The (210) surface of CuZn2InTe2Se2 (space group C2) was studied in r2SCAN+rVV10, where its γ_surf equals 0.51 J/m^2.
Within GGA-PBEsol, the (011) surface of Rh3In5AlTe (space group Fmm2) is found to have a γ_surf of 1.10 J/m^2.
The (100) surface of Fe3ZnC (space group Pm-3m) was studied in r²SCAN, where its γ_surf equals 1.81 J/m^2.
A (110)-oriented surface of cubic Nd2Hf2O7 (neodymium hafnium oxide) (space group Fd-3m) was studied in r²SCAN, where its γ_surf equals 1.52 J/m^2.
A (20-21)-oriented surface of hexagonal Sc2HfCO2 (space group P6_3/mmc) was studied in LDA, where its γ_surf equals 1.95 J/m^2.
Within r²SCAN, a (20-1)-oriented surface of monoclinic ZrSn3O8 (space group P2/m) is found to have a γ_surf of 1.21 J/m^2.
The (10-10) surface of CsNO2 (space group P3121) was studied in r²SCAN, where its γ_surf equals 0.16 J/m^2.
Within r²SCAN, a (010)-oriented surface of orthorhombic Pt5Si3 (space group Pbam) is found to have a γ_surf of 1.20 J/m^2.
A (211)-oriented surface of cubic Fe3Te4 (space group Fd-3m) was studied in r²SCAN, where its γ_surf equals 0.37 J/m^2.
Within r²SCAN, a (031)-oriented surface of orthorhombic Co2WN3 (space group Imm2) is found to have a γ_surf of 1.34 J/m^2.
The (10-11) surface of Ca6N2Te3 (space group R-3c) was studied in r2SCAN+rVV10 (remark: may be polar), where its γ_surf equals 0.96 J/m^2.
Within r2SCAN+U+rVV10, a (100)-oriented surface of orthorhombic Cu(NO3)2 (cupric nitrate) (space group Pbca) is found to have a γ_surf of 0.26 J/m^2.